Simulation summary

cubic barium zirconate | r²SCAN | electron effective mass for density of states calculations 1.5 m_e | conduction band effective density of states N<sub>c</sub> at room temperature 4.8e+19 per cm³ | ΔE to next CB 0.00 eV | effective mass of holes 2.0 m_e | hole DOS effective mass 6.8 m_e | N<sub>V</sub> (300 K) 4.4e+20 per cm³
Rb<sub>4</sub>InSbBr<sub>12</sub> (No. 123) | r2SCAN+rVV10 | electron effective mass for density of states calculations 0.43 m_e | conduction band effective density of states N<sub>c</sub> at room temperature 7.1e+18 per cm³ | ΔE to next CB 2.96 eV | effective mass of holes 1.5 m_e | hole DOS effective mass 2.4 m_e | N<sub>V</sub> (300 K) 9.5e+19 per cm³
Rb2IBr3 (P42/nmc) | r2SCAN+rVV10 | electron effective mass for density of states calculations 5.0 m_e | conduction band effective density of states N<sub>c</sub> at room temperature 2.8e+20 per cm³ | ΔE to next CB 0.00 eV | effective mass of holes 0.39 m_e | hole DOS effective mass 7.5 m_e | N<sub>V</sub> (300 K) 5.1e+20 per cm³
C<sub>14</sub>H<sub>12</sub>F<sub>2</sub>N<sub>2</sub>O<sub>3</sub> (No. 2) | r2SCAN+rVV10 | electron effective mass for density of states calculations 13 m_e | conduction band effective density of states N<sub>c</sub> at room temperature 1.2e+21 per cm³ | ΔE to next CB 0.10 eV | effective mass of holes 25 m_e | hole DOS effective mass 14 m_e | N<sub>V</sub> (300 K) 1.3e+21 per cm³
C22H32S4 (P-1) | r2SCAN+rVV10 | electron effective mass for density of states calculations 4.1 m_e | conduction band effective density of states N<sub>c</sub> at room temperature 2.1e+20 per cm³ | ΔE to next CB 0.64 eV | effective mass of holes 2.0 m_e | hole DOS effective mass 4.3 m_e | N<sub>V</sub> (300 K) 2.2e+20 per cm³
K2FeF5 (C2/m) | r2SCAN+U | electron effective mass for density of states calculations 29 m_e | conduction band effective density of states N<sub>c</sub> at room temperature 3.9e+21 per cm³ | splitting between the lowest CB and the next like-spin CB 0.03 eV | hole DOS effective mass 28 m_e | N<sub>V</sub> (300 K) 3.7e+21 per cm³ | splitting between the top valence band and the next same-spin band 0.09 eV
Li<sub>3</sub>Mg<sub>2</sub>AuO<sub>6</sub> (No. 12) | r²SCAN | electron effective mass for density of states calculations 3.3 m_e | conduction band effective density of states N<sub>c</sub> at room temperature 1.5e+20 per cm³ | ΔE to next CB 0.21 eV | effective mass of holes 2.6 m_e | hole DOS effective mass 5.8 m_e | N<sub>V</sub> (300 K) 3.5e+20 per cm³
Fr<sub>4</sub>TcO<sub>5</sub> (No. 79) | r²SCAN | electron effective mass for density of states calculations 4.2 m_e | conduction band effective density of states N<sub>c</sub> at room temperature 2.2e+20 per cm³ | splitting between the lowest CB and the next like-spin CB 0.06 eV | ΔE from CBM to opposite-spin CBM 0.26 eV | effective mass of holes 10 m_e | hole DOS effective mass 4.9 m_e
C<sub>9</sub>H<sub>16</sub>N<sub>2</sub>O<sub>3</sub> (No. 2) | r2SCAN+rVV10 | electron effective mass for density of states calculations 8.6 m_e | conduction band effective density of states N<sub>c</sub> at room temperature 6.3e+20 per cm³ | ΔE to next CB 0.01 eV | effective mass of holes 21 m_e | hole DOS effective mass 11 m_e | N<sub>V</sub> (300 K) 9.1e+20 per cm³
CaPd<sub>3</sub>F<sub>9</sub> (No. 9) | r²SCAN | electron effective mass for density of states calculations 7.1 m_e | conduction band effective density of states N<sub>c</sub> at room temperature 4.7e+20 per cm³ | splitting between the lowest CB and the next like-spin CB 0.17 eV | effective mass of holes 17 m_e | hole DOS effective mass 12 m_e | N<sub>V</sub> (300 K) 9.9e+20 per cm³
DyKSe4Si (P2_1, monoclinic) | r2SCAN+rVV10 | electron effective mass for density of states calculations 2.1 m_e | conduction band effective density of states N<sub>c</sub> at room temperature 7.5e+19 per cm³ | ΔE to next CB 0.35 eV | effective mass of holes 1.1 m_e | hole DOS effective mass 2.6 m_e | N<sub>V</sub> (300 K) 1e+20 per cm³
Ba<sub>3</sub>SrPa<sub>2</sub>O<sub>9</sub> (No. 5) | r²SCAN | electron effective mass for density of states calculations 21 m_e | conduction band effective density of states N<sub>c</sub> at room temperature 2.4e+21 per cm³ | ΔE to next CB 0.01 eV | effective mass of holes 2.7 m_e | hole DOS effective mass 5.3 m_e | N<sub>V</sub> (300 K) 3.1e+20 per cm³
CaYb(CN<sub>2</sub>)Cl<sub>2</sub> (No. 8) | r²SCAN | electron effective mass for density of states calculations 3.7 m_e | conduction band effective density of states N<sub>c</sub> at room temperature 1.8e+20 per cm³ | ΔE to next CB 0.48 eV | hole DOS effective mass 48 m_e | N<sub>V</sub> (300 K) 8.3e+21 per cm³ | VB1–VB2 splitting 0.00 eV
K<sub>2</sub>PaBr<sub>2</sub>Cl<sub>4</sub> (No. 139) | r2SCAN+rVV10 | electron effective mass for density of states calculations 8.2 m_e | conduction band effective density of states N<sub>c</sub> at room temperature 5.9e+20 per cm³ | splitting between the lowest CB and the next like-spin CB 0.01 eV | ΔE from CBM to opposite-spin CBM 0.45 eV | hole DOS effective mass 24 m_e | N<sub>V</sub> (300 K) 2.9e+21 per cm³
aluminum thiophosphate (AlPS<sub>4</sub>) (No. 23) | r2SCAN+rVV10 | electron effective mass for density of states calculations 1.2 m_e | conduction band effective density of states N<sub>c</sub> at room temperature 3.4e+19 per cm³ | ΔE to next CB 1.19 eV | effective mass of holes 2.0 m_e | hole DOS effective mass 3.1 m_e | N<sub>V</sub> (300 K) 1.4e+20 per cm³
Sr2YCu2MnO7 (Ima2) | r2SCAN+U | electron effective mass for density of states calculations 1.5 m_e | conduction band effective density of states N<sub>c</sub> at room temperature 4.6e+19 per cm³ | splitting between the lowest CB and the next like-spin CB 0.01 eV | ΔE from CBM to opposite-spin CBM 0.02 eV | effective mass of holes 0.65 m_e | hole DOS effective mass 3.0 m_e
KHgF<sub>3</sub> (No. 221) | r²SCAN | electron effective mass for density of states calculations 0.38 m_e | conduction band effective density of states N<sub>c</sub> at room temperature 5.9e+18 per cm³ | effective mass of holes 0.87 m_e | hole DOS effective mass 6.1 m_e | N<sub>V</sub> (300 K) 3.8e+20 per cm³ | VB1–VB2 splitting 0.00 eV
Cs6AuH3F2 (C2/m) | r2SCAN+rVV10 | electron effective mass for density of states calculations 1.1 m_e | conduction band effective density of states N<sub>c</sub> at room temperature 2.9e+19 per cm³ | ΔE to next CB 0.61 eV | effective mass of holes 1.1 m_e | hole DOS effective mass 1.8 m_e | N<sub>V</sub> (300 K) 6e+19 per cm³
C<sub>18</sub>H<sub>30</sub>O<sub>24</sub>Zn<sub>3</sub> (No. 5) | r2SCAN+rVV10 | electron effective mass for density of states calculations 9.8 m_e | conduction band effective density of states N<sub>c</sub> at room temperature 7.8e+20 per cm³ | ΔE to next CB 0.24 eV | effective mass of holes 22 m_e | hole DOS effective mass 16 m_e | N<sub>V</sub> (300 K) 1.5e+21 per cm³
TlBaPSe<sub>4</sub> (No. 11) | r2SCAN+rVV10 | electron effective mass for density of states calculations 0.62 m_e | conduction band effective density of states N<sub>c</sub> at room temperature 1.2e+19 per cm³ | ΔE to next CB 0.79 eV | effective mass of holes 0.82 m_e | hole DOS effective mass 2.3 m_e | N<sub>V</sub> (300 K) 8.9e+19 per cm³
Cd2MnI6 (P-31m) | r2SCAN+U+rVV10 | electron effective mass for density of states calculations 2.1 m_e | conduction band effective density of states N<sub>c</sub> at room temperature 7.8e+19 per cm³ | splitting between the lowest CB and the next like-spin CB 0.10 eV | effective mass of holes 1.8 m_e | hole DOS effective mass 4.9 m_e | N<sub>V</sub> (300 K) 2.7e+20 per cm³
Na3USn2Se6 (C2/m) | r2SCAN+rVV10 | electron effective mass for density of states calculations 10 m_e | conduction band effective density of states N<sub>c</sub> at room temperature 8e+20 per cm³ | splitting between the lowest CB and the next like-spin CB 0.01 eV | effective mass of holes 0.90 m_e | hole DOS effective mass 2.3 m_e | N<sub>V</sub> (300 K) 9e+19 per cm³
KSb(PO<sub>4</sub>)<sub>2</sub> (No. 148) | r²SCAN | electron effective mass for density of states calculations 1.0 m_e | conduction band effective density of states N<sub>c</sub> at room temperature 2.5e+19 per cm³ | ΔE to next CB 3.34 eV | effective mass of holes 3.6 m_e | hole DOS effective mass 6.1 m_e | N<sub>V</sub> (300 K) 3.7e+20 per cm³
Li<sub>2</sub>MnSiS<sub>4</sub> (No. 82) | r²SCAN | electron effective mass for density of states calculations 3.4 m_e | conduction band effective density of states N<sub>c</sub> at room temperature 1.6e+20 per cm³ | splitting between the lowest CB and the next like-spin CB 0.08 eV | effective mass of holes 3.9 m_e | hole DOS effective mass 3.0 m_e | N<sub>V</sub> (300 K) 1.3e+20 per cm³
BaRh(SO<sub>4</sub>)<sub>2</sub> (No. 2) | r²SCAN | electron effective mass for density of states calculations 5.4 m_e | conduction band effective density of states N<sub>c</sub> at room temperature 3.1e+20 per cm³ | splitting between the lowest CB and the next like-spin CB 2.34 eV | ΔE from CBM to opposite-spin CBM 0.14 eV | effective mass of holes 12 m_e | hole DOS effective mass 8.7 m_e
Ba<sub>2</sub>InO<sub>3</sub>Cl (No. 129) | r²SCAN | electron effective mass for density of states calculations 0.40 m_e | conduction band effective density of states N<sub>c</sub> at room temperature 6.4e+18 per cm³ | ΔE to next CB 0.13 eV | effective mass of holes 0.94 m_e | hole DOS effective mass 2.3 m_e | N<sub>V</sub> (300 K) 8.7e+19 per cm³
Rb<sub>3</sub>YNp<sub>2</sub>Te<sub>6</sub> (No. 12) | r2SCAN+rVV10 | electron effective mass for density of states calculations 1.4 m_e | conduction band effective density of states N<sub>c</sub> at room temperature 4.3e+19 per cm³ | splitting between the lowest CB and the next like-spin CB 0.08 eV | effective mass of holes 2.7 m_e | hole DOS effective mass 2.1 m_e | N<sub>V</sub> (300 K) 7.5e+19 per cm³
BaMgTe<sub>2</sub>O<sub>7</sub> (No. 40) | r²SCAN | electron effective mass for density of states calculations 2.4 m_e | conduction band effective density of states N<sub>c</sub> at room temperature 9.6e+19 per cm³ | ΔE to next CB 0.72 eV | effective mass of holes 2.3 m_e | hole DOS effective mass 4.3 m_e | N<sub>V</sub> (300 K) 2.2e+20 per cm³
Ra2PbTeO6 (Fm-3m) | r²SCAN | electron effective mass for density of states calculations 0.94 m_e | conduction band effective density of states N<sub>c</sub> at room temperature 2.3e+19 per cm³ | ΔE to next CB 2.84 eV | effective mass of holes 0.67 m_e | hole DOS effective mass 2.4 m_e | N<sub>V</sub> (300 K) 9.2e+19 per cm³
RbNaRu<sub>2</sub>O<sub>8</sub> (No. 13) | r²SCAN | electron effective mass for density of states calculations 5.4 m_e | conduction band effective density of states N<sub>c</sub> at room temperature 3.2e+20 per cm³ | splitting between the lowest CB and the next like-spin CB 0.00 eV | effective mass of holes 15 m_e | hole DOS effective mass 13 m_e | N<sub>V</sub> (300 K) 1.2e+21 per cm³
C<sub>13</sub>H<sub>8</sub>N<sub>2</sub>O<sub>5</sub> (No. 2) | r2SCAN+rVV10 | electron effective mass for density of states calculations 8.0 m_e | conduction band effective density of states N<sub>c</sub> at room temperature 5.7e+20 per cm³ | ΔE to next CB 0.01 eV | effective mass of holes 24 m_e | hole DOS effective mass 13 m_e | N<sub>V</sub> (300 K) 1.1e+21 per cm³
C<sub>2</sub>H<sub>12</sub>MoN<sub>6</sub>O<sub>4</sub> (No. 11) | r2SCAN+rVV10 | electron effective mass for density of states calculations 17 m_e | conduction band effective density of states N<sub>c</sub> at room temperature 1.8e+21 per cm³ | ΔE to next CB 0.00 eV | effective mass of holes 4.5 m_e | hole DOS effective mass 7.7 m_e | N<sub>V</sub> (300 K) 5.4e+20 per cm³